Simulation summary

| crystal | case | theory | remark | result |
|---|---|---|---|---|
| clean Si(001)-(2×1) surface | reaction SbH3(g) → SbH2* + H* (dissociative adsorption; SbH2 goes to the Si atom and H to the Ge atom) at the two atoms of one dimer (bare Si and bare Ge), periodic surface cell, 2.36 nm² | rev-vdW-DF2//r2SCAN+rVV10 | not checked against measurements | adsorption energy of the reactant before it reacts (negative values mean binding) -0.85 eV; reaction energy ΔE, separated reactants → product -1.94 eV |
| hydroxylated α-cristobalite SiO2(101) with 4.9 single silanols per nm² | reaction O-H* + NiCp2 → O-Ni(C5H5)* + CpH (first ligand exchange), periodic surface cell, 1.63 nm² | r2SCAN+rVV10 | not checked against measurements | adsorption energy of the reactant before it reacts (negative values mean binding) -0.67 eV; energy change on going from the separated reactants to the separated products 0.62 eV; reaction energy at the most stable site found, from separated reactants to separated products 0.43 eV; ΔE_rxn from the separated reactants to the adsorbed products, prior to desorption -0.21 eV; energy required to desorb the gaseous product 0.83 eV |
| H-terminated Si(110) except at the reaction site | reaction AsH2C(CH3)3(g) → AsHC(CH3)3* + H* (dissociative adsorption) at two bonded surface atoms (bare Si and bare Si), periodic surface cell, 1.25 nm² | HSE06-D3(BJ)//r2SCAN+rVV10 with a CCSD(T) cluster correction | not checked against measurements | adsorption energy of the reactant before it reacts (negative values mean binding) -1.28 eV; reaction energy ΔE, separated reactants → product -2.37 eV |
| β-Si3N4(0001) with 6.0 surface NH2 and 6.0 surface NH species per square nanometre | reaction Hf-N-H* + Si2Cl6 → Hf-N-Si(SiCl3)Cl2* + HCl (next cycle's ligand exchange; following N-H* + HfCl4 → N-HfCl3* + HCl and then N-HfCl3* + NH3 → N-HfCl2(NH2)* + HCl and then N-HfCl2(NH2)* + NH3 → N-HfCl(NH2)2* + HCl and then N-HfCl(NH2)2* + NH3 → N-Hf(NH2)3* + HCl; the grafted Hf is bonded to one N and two NH2 of the surface; SiCl3 = trichlorosilyl), periodic surface cell, 1.50 nm² | rev-vdW-DF2//r2SCAN+rVV10 | not checked against measurements | adsorption energy of the reactant before it reacts (negative values mean binding) -1.59 eV; energy change on going from the separated reactants to the separated products -0.51 eV; reaction energy at the most stable site found, from separated reactants to separated products -1.14 eV |